Simulation summary

## Ti2Ta2W2C3 (C2/m)
DFT-r2SCAN results
⟨d$_{NN}$⟩ (W site, 3-fold coordination): 2.115 Å